Calculated properties

When ZnFeO2 (No. 12) is calculated with r²SCAN+U, the maximum local magnetic moment is 3.47 Bohr magnetons, the saturation magnetisation μ_0M_s is 0.00 T and the energy gain of the FM state over the most stable alternative spin configuration is -5.5 meV per magnetic atom.
We ran DFT-r2SCAN on kappa-Co3AlC (Pm-3m) and found that its maximum local magnetic moment is 0.99 Bohr magnetons, its saturation magnetisation μ_0M_s is 0.65 T, its magnitude of the spin polarization at the Fermi level is 5 % and its energy gain of the FM state over the most stable alternative spin configuration is 19 meV per magnetic atom.
We ran DFT-r2SCAN on Fe4Co3Ge (No. 229) and found that its maximum local magnetic moment is 2.90 Bohr magnetons, its saturation magnetisation μ_0M_s is 2.09 T, its magnitude of the spin polarization at the Fermi level is 60 % and its energy gain of the FM state over the most stable alternative spin configuration is 135 meV per magnetic atom.
When WNi3C (Pm-3m) is calculated with DFT-PBE, the maximum local magnetic moment is 0.72 Bohr magnetons, the saturation magnetisation μ_0M_s is 0.33 T, the magnitude of the spin polarization at the Fermi level is 36 % and the energy gain of the FM state over the most stable alternative spin configuration is 20 meV per magnetic atom.
When Ni6MoO8 (No. 225) is calculated with r²SCAN+U, the maximum local magnetic moment is 1.67 Bohr magnetons, the saturation magnetisation μ_0M_s is 0.16 T and the energy gain of the FM state over the most stable alternative spin configuration is -86 meV per magnetic atom.
We ran DFT-PBE on U2GeN2 (No. 164) and found that its maximum local magnetic moment is 0.96 Bohr magnetons, its saturation magnetisation μ_0M_s is 0.00 T, its magnitude of the spin polarization at the Fermi level is 0.0 % and its energy gain of the FM state over the most stable alternative spin configuration is -7 meV per magnetic atom.
When Mn2RuPt9 (No. 164) is calculated with DFT-r2SCAN, the maximum local magnetic moment is 4.16 Bohr magnetons, the saturation magnetisation μ_0M_s is 0.86 T, the magnitude of the spin polarization at the Fermi level is 9 % and the energy gain of the FM state over the most stable alternative spin configuration is 23 meV per magnetic atom.
When CaMnN2 (No. 122) is calculated with DFT-PBEsol, the maximum local magnetic moment is 1.02 Bohr magnetons, the saturation magnetisation μ_0M_s is 0.00 T, the magnitude of the spin polarization at the Fermi level is 0.0 % and the energy gain of the FM state over the most stable alternative spin configuration is -39 meV per magnetic atom.
We ran DFT-r2SCAN on YFe2Co3 (No. 191) and found that its maximum local magnetic moment is 2.82 Bohr magnetons, its saturation magnetisation μ_0M_s is 1.32 T, its magnitude of the spin polarization at the Fermi level is 48 % and its energy gain of the FM state over the most stable alternative spin configuration is 132 meV per magnetic atom.
We ran r²SCAN+rVV10 on Cs2AgI2Cl4 (No. 139) (remark: the magnetic order is undecided) and found that its maximum local magnetic moment is 0.34 Bohr magnetons, its saturation magnetisation μ_0M_s is 0.04 T and its energy gain of the FM state over the most stable alternative spin configuration is 0.0 meV per magnetic atom.
When Ba2GdWO6 (No. 148) is calculated with r²SCAN+U (remark: the magnetic order is undecided), the maximum local magnetic moment is 6.82 Bohr magnetons, the saturation magnetisation μ_0M_s is 0.46 T and the energy gain of the FM state over the most stable alternative spin configuration is -1 meV per magnetic atom.
We ran DFT-r2SCAN on Ni3Fe2SiO8 (R-3m) and found that its maximum local magnetic moment is 3.53 Bohr magnetons, its saturation magnetisation μ_0M_s is 0.34 T and its energy gain of the FM state over the most stable alternative spin configuration is -194 meV per magnetic atom.